{"formula": "SnSiO4", "sg": "P-3m1", "xc": "r²SCAN", "hole effective mass (harmonic mean over directions) [m_e]": 2.359}
{"formula": "trigonal Mo1 S4 Se2 W2", "sg": "P3m1", "case": "+1% uniaxial strain along [0001]", "xc": "PBE+D3(BJ)", "hole effective mass (harmonic mean over directions) [m_e]": 0.774, "elastic strain energy [meV/atom]": 0.226, "uniaxial stress σ (positive in tension) [GPa]": 0.540}
{"formula": "SiO2", "sg": "P6222", "xc": "GLLB-SC", "remark": "doubtful", "hole effective mass (harmonic mean over directions) [m_e]": 5.370}
{"formula": "trigonal Bi2 Ge1 Sb2 Te7", "sg": "P3m1", "xc": "rVV10", "remark": "doubtful: the gap is so narrow that the bands may be inverted", "hole effective mass (harmonic mean over directions) [m_e]": 0.072}
{"formula": "rhombohedral ordered Mg0.5Cd0.5Sn0.5Ge0.5O3", "sg": "R3", "case": "+3% biaxial strain in the (0001) plane, other dimensions held", "xc": "GGA-PBEsol", "hole effective mass (harmonic mean over directions) [m_e]": 2.015, "elastic strain energy [meV/atom]": 25.73, "half-trace of the in-plane stress tensor (compression negative) [GPa]": 11.98}
{"formula": "trigonal Cd1 Hg1 Se3 Sn1", "sg": "P3m1", "xc": "r²SCAN+SOC", "hole effective mass (harmonic mean over directions) [m_e]": 0.536}
{"formula": "rhombohedral ordered In0.5GaAl0.5O3", "sg": "R3", "case": "+2% biaxial strain in the (0001) plane", "xc": "GGA-PBE", "remark": "doubtful", "hole effective mass (harmonic mean over directions) [m_e]": 1.610}
{"formula": "SnSi2O6", "sg": "C2", "case": "-0.8% biaxial strain in the (001) plane", "xc": "GGA-PBE", "remark": "doubtful", "hole effective mass (harmonic mean over directions) [m_e]": 3.198}
{"formula": "rhombohedral C7 Si6 Sn1", "sg": "R3m", "xc": "LDA", "hole effective mass (harmonic mean over directions) [m_e]": 0.597}
{"formula": "cubic Hf1 La1 Na1 O6 Zr1", "sg": "F-43m", "xc": "LAK", "remark": "doubtful", "hole effective mass (harmonic mean over directions) [m_e]": 1.483}
{"formula": "Sr2HfTiO6", "sg": "P4/mmm", "case": "-1.5% biaxial strain in the (100) plane, other dimensions held", "xc": "GGA-PBEsol", "hole effective mass (harmonic mean over directions) [m_e]": 1.179, "elastic strain energy [meV/atom]": 8.488, "half-trace of the in-plane stress tensor (compression negative) [GPa]": -6.965}
{"formula": "ScInN2", "sg": "Cm", "case": "-1.2% uniaxial strain along [100]", "xc": "GGA-PBE", "remark": "doubtful", "hole effective mass (harmonic mean over directions) [m_e]": 0.861}
{"formula": "Mg2CdZn2O5", "sg": "R3m", "xc": "LDA", "hole effective mass (harmonic mean over directions) [m_e]": 0.538}
{"formula": "MgO", "sg": "Fm-3m", "case": "-1.5% uniaxial strain along [111]", "xc": "rSCAN", "hole effective mass (harmonic mean over directions) [m_e]": 0.879}
{"formula": "rhombohedral ordered In1.5Ga0.5S3", "sg": "R3", "case": "-0.75% uniaxial strain along [11-20]", "xc": "GGA-PBE", "remark": "doubtful: the gap is so narrow that the bands may be inverted", "hole effective mass (harmonic mean over directions) [m_e]": 0.679}
{"formula": "α-sodium aluminum dioxide", "sg": "R-3m", "xc": "LDA", "remark": "doubtful", "hole effective mass (harmonic mean over directions) [m_e]": 2.139}